DFT results

At the r2SCAN meta-GGA level, Ta4WMo5 [P4/mmm] shows a reflectance at 450 nm of 51 %, a reflectance at 550 nm of 51 %, a reflectance at 633 nm of 56 % and a reflectance at 650 nm of 58 %. According to r2SCAN meta-GGA, tetragonal Ca4La2As3O2 [No. 139] has a reflectance at 450 nm of 31 %, a reflectance at 550 nm of 28 %, a reflectance at 633 nm of 24 % and a reflectance at 650 nm of 24 %. According to r2SCAN meta-GGA, LaPd12Bi3 [P4/mmm] has a reflectance at 450 nm of 58 %, a reflectance at 550 nm of 60 %, a reflectance at 633 nm of 60 % and a reflectance at 650 nm of 60 %. According to r2SCAN meta-GGA, orthorhombic Er3Rh3Ga8 [No. 71] has a reflectance at 450 nm of 50 %, a reflectance at 550 nm of 51 %, a reflectance at 633 nm of 53 % and a reflectance at 650 nm of 52 %. According to r2SCAN meta-GGA, monoclinic PdPt2B2 [No. 9] has a reflectance at 450 nm of 48 %, a reflectance at 550 nm of 51 %, a reflectance at 633 nm of 49 % and a reflectance at 650 nm of 49 %. According to r2SCAN meta-GGA, trigonal Ni2ZnGa2 [No. 164] has a reflectance at 450 nm of 47 %, a reflectance at 550 nm of 41 %, a reflectance at 633 nm of 46 % and a reflectance at 650 nm of 49 %. According to r2SCAN meta-GGA, orthorhombic Li6Sr3Pb5 [No. 71] has a reflectance at 450 nm of 48 %, a reflectance at 550 nm of 46 %, a reflectance at 633 nm of 45 % and a reflectance at 650 nm of 45 %. At the r2SCAN meta-GGA level, hexagonal ZrNiP [No. 194] shows a reflectance at 450 nm of 39 %, a reflectance at 550 nm of 43 %, a reflectance at 633 nm of 44 % and a reflectance at 650 nm of 44 %.